DFT results

According to r2SCAN+rVV10, TlLa$_{2}$CuS$_{4}$ (#63) has a n(Cu 3d) per atom summed over filled states of 9.7, a VBM-referenced center of mass of the occupied Cu 3d partial DOS of -1.72 eV, a n(S 3p) per atom summed over filled states of 4.7 and a VBM-referenced center of mass of the occupied S 3p partial DOS of -2.65 eV.

At the r2SCAN+rVV10 level, Sr$_{2}$ZnBiSb (#36) shows a n(Zn 3d) per atom summed over filled states of 10, a VBM-referenced center of mass of the occupied Zn 3d partial DOS of -7.31 eV, a n(Bi 6s) per atom summed over filled states of 1.8, a VBM-referenced center of mass of the occupied Bi 6s partial DOS of -10.59 eV, a n(Bi 6p) per atom summed over filled states of 4.8 and a VBM-referenced center of mass of the occupied Bi 6p partial DOS of -1.74 eV.

According to r2SCAN+U+rVV10, LiFe$_{2}$Cl$_{6}$ (#5) has a n(Fe 3d) per atom summed over filled states of 6.0, a VBM-referenced center of mass of the occupied Fe 3d partial DOS of -4.83 eV, a n(Cl 3p) per atom summed over filled states of 5.6 and a VBM-referenced center of mass of the occupied Cl 3p partial DOS of -2.58 eV.

According to r²SCAN, HfOS (P4/nmm) has a n(Hf 5d) per atom summed over filled states of 1.9, a VBM-referenced center of mass of the occupied Hf 5d partial DOS of -4.06 eV, a n(O 2p) per atom summed over filled states of 4.9, a VBM-referenced center of mass of the occupied O 2p partial DOS of -4.57 eV, a n(S 3p) per atom summed over filled states of 4.6 and a VBM-referenced center of mass of the occupied S 3p partial DOS of -2.75 eV.

According to r2SCAN+rVV10, SrSnBi2 (P4/mmm) has a n(Sn 5s) per atom summed over filled states of 1.8, a DOS-weighted average of E − E$_{F}$ over occupied Sn 5s states of -6.86 eV, a n(Sn 5p) per atom summed over filled states of 2.6, a DOS-weighted average of E − E$_{F}$ over occupied Sn 5p states of -2.54 eV, a n(Bi 6s) per atom summed over filled states of 1.9 and a DOS-weighted average of E − E$_{F}$ over occupied Bi 6s states of -10.94 eV.

According to r²SCAN, CoNi$_{3}$As$_{2}$ (#72) has a n(As 4p) per atom summed over filled states of 3.8 and a DOS-weighted average of E − E$_{F}$ over occupied As 4p states of -5.41 eV.

At the r²SCAN level, Sc5Zr5Sn6 (Amm2) shows a n(Sc 3d) per atom summed over filled states of 1.9, a DOS-weighted average of E − E$_{F}$ over occupied Sc 3d states of -1.68 eV, a n(Zr 4d) per atom summed over filled states of 3.1, a DOS-weighted average of E − E$_{F}$ over occupied Zr 4d states of -1.60 eV, a n(Sn 5s) per atom summed over filled states of 1.4 and a DOS-weighted average of E − E$_{F}$ over occupied Sn 5s states of -7.93 eV.

According to r²SCAN, Y$_{2}$Rh$_{2}$Ga (#15) has a n(Ga 4p) per atom summed over filled states of 2.3 and a DOS-weighted average of E − E$_{F}$ over occupied Ga 4p states of -2.80 eV.

According to r²SCAN, Li$_{2}$MgPd$_{4}$Al (#166) has a n(Pd 4d) per atom summed over filled states of 9.5, a DOS-weighted average of E − E$_{F}$ over occupied Pd 4d states of -3.41 eV, a n(Al 3p) per atom summed over filled states of 2.3 and a DOS-weighted average of E − E$_{F}$ over occupied Al 3p states of -3.54 eV.

According to r2SCAN+rVV10, C$_{12}$H$_{13}$NO$_{3}$S (#4) has a n(N 2p) per atom summed over filled states of 3.9, a VBM-referenced center of mass of the occupied N 2p partial DOS of -4.94 eV, a n(S 3p) per atom summed over filled states of 3.9 and a VBM-referenced center of mass of the occupied S 3p partial DOS of -2.45 eV.

At the r²SCAN level, La2Cu2In (Cmmm) shows a n(In 5s) per atom summed over filled states of 1.2, a DOS-weighted average of E − E$_{F}$ over occupied In 5s states of -5.34 eV, a n(In 5p) per atom summed over filled states of 2.1 and a DOS-weighted average of E − E$_{F}$ over occupied In 5p states of -1.49 eV.

According to r²SCAN, benitoite-type KCdP$_{3}$O$_{9}$ has a n(K 3p) per atom summed over filled states of 6.0, a VBM-referenced center of mass of the occupied K 3p partial DOS of -10.64 eV, a n(Cd 4d) per atom summed over filled states of 10, a VBM-referenced center of mass of the occupied Cd 4d partial DOS of -5.38 eV, a n(P 3p) per atom summed over filled states of 1.1 and a VBM-referenced center of mass of the occupied P 3p partial DOS of -5.72 eV.

At the r2SCAN+rVV10 level, Cs$_{3}$NaAg$_{2}$As$_{2}$ (#6) shows a n(As 4p) per atom summed over filled states of 4.5 and a VBM-referenced center of mass of the occupied As 4p partial DOS of -0.99 eV.

According to r2SCAN+rVV10, C$_{9}$H$_{12}$Cl$_{2}$NO$_{4}$P (#2) has a n(O 2p) per atom summed over filled states of 4.8, a VBM-referenced center of mass of the occupied O 2p partial DOS of -3.90 eV, a n(N 2p) per atom summed over filled states of 2.8, a VBM-referenced center of mass of the occupied N 2p partial DOS of -5.39 eV, a n(Cl 3p) per atom summed over filled states of 5.3 and a VBM-referenced center of mass of the occupied Cl 3p partial DOS of -3.17 eV.

At the r²SCAN level, Sc$_{4}$Nb$_{2}$Ge$_{3}$C$_{3}$ (#15) shows a n(C 2p) per atom summed over filled states of 3.3 and a DOS-weighted average of E − E$_{F}$ over occupied C 2p states of -3.14 eV.

At the r2SCAN+rVV10 level, C32H16I2N8Sn (P-1) shows a n(N 2p) per atom summed over filled states of 3.5, a VBM-referenced center of mass of the occupied N 2p partial DOS of -4.91 eV, a n(H 1s) per atom summed over filled states of 0.7, a VBM-referenced center of mass of the occupied H 1s partial DOS of -6.16 eV, a n(I 5p) per atom summed over filled states of 5.4 and a VBM-referenced center of mass of the occupied I 5p partial DOS of -1.04 eV.